Simulation summary

Compound	Case	Method	Remark	Result
diffusion of the interstitial C along the Σ3 (112)[1-10] symmetric tilt grain boundary in fluorite CoSi2	-	r2SCAN	not checked against measurements; some host atoms leave their sites in the lowest form; the defect's lowest form includes an antisite, and might come apart	defect segregation energy with respect to bulk CoSi$_2$ (negative = bound) -0.71 eV
step in which adsorbed AlH(CH3)2 and adsorbed RuF5 react to give adsorbed AlH(CH3)2F and adsorbed RuF4 on Al/Ru-terminated RuAl(110)	-	optB88-vdW//rev-vdW-DF2	this method puts whole depositions too far uphill	ΔE$_r$ (each adsorbed species calculated separately) -1.08 eV
the reaction (CH3)2NNH2* → N(CH3)2* + NH2* on Mo(110) precovered with 1.7 PhEt per nm²	1.75 nm² cell, PhEt: ethylbenzene	harmonic transition-state theory on optB88-vdW//rev-vdW-DF2	the same calculation in rev-vdW-DF2 missed its lab check on clean surfaces' barriers; the search may have missed a lower arrangement of the layer; any barrier to entering the layer is left out; may be too fast, as any rise to the separated fragments isn't counted	log10 of the probability of reaction per impinging gas molecule at 300 °C, provided the layer does not block it 0.0
amorphous GaZnO_x (Ga/Zn = 5/1)	Ga atom (bonded to 5 O; 2.85 Å from the defect) at interstitial H (charge +1; as a hydroxyl; nearest metals Ga at 2.4 Å, Ga at 2.5 Å, Ga at 2.9 Å, Ga at 3.1 Å and Zn at 3.3 Å)	r2SCAN	such values missed their lab check; a learned potential made the glass	⁷¹Ga quadrupole coupling C_Q (eQV_zz/h) 23.0 MHz; EFG asymmetry parameter η 0.85
amorphous In-Ga oxide (In:Ga = 2:1)	H atom (of a hydroxyl; nearest O at 0.989 and 1.67 Å; its O has In at 2.13 Å (which has 6 O), In at 2.29 Å (6 O), In at 2.31 Å (5 O)) at interstitial H (charge +1; as a hydroxyl; nearest metals In at 2.3 Å, In at 2.6 Å, In at 2.7 Å, In at 2.7 Å and Ga at 3.0 Å)	LAK on r²SCAN geometries	such values missed their lab check, which had only other elements; a learned potential made the glass	nuclear quadrupole coupling constant C_Q of ²H 0.214 MHz; EFG asymmetry parameter η 0.06
amorphous GaZnO_x (Ga/Zn = 2/1)	O atom (of those within 4 Å) whose 1s level changes most at an O vacancy (charge +2)	LAK ΔSCF on r²SCAN geometries	not checked against measurements; a learned potential made the glass; some sites include a lasting rearrangement of the glass	1σ scatter in ΔE$_B$(O 1s) over 34 sites 0.50 eV
H-decorated Σ3(111)/[1$\bar{1}$0] coherent twin GB in fcc-Al	with 1.21 solute atoms per square nanometre	RPBE	the same calculation in r2SCAN missed its lab check; the solute's site lies off the boundary plane	min. E$_{seg}$, E(most stable segregation site) − E(most stable site in bulk Al) -0.03 eV
gaseous Zn(Me-amd)	name: (N,N'-dimethylacetamidinato)zinc	G0W0@ωB97X-D3(BJ)//ωB97X-D3(BJ)	not checked against measurements	binding energy of the occupied level numbered 1 from the HOMO, degenerate sets counted once 6.9 eV; binding energy of the occupied level numbered 2 from the HOMO, degenerate sets counted once 7.8 eV; binding energy of the occupied level numbered 3 from the HOMO, degenerate sets counted once 10.0 eV; binding energy of the occupied level numbered 4 from the HOMO, degenerate sets counted once 10.3 eV; binding energy of the occupied level numbered 5 from the HOMO, degenerate sets counted once 10.6 eV; binding energy of the occupied level numbered 6 from the HOMO, degenerate sets counted once 11.1 eV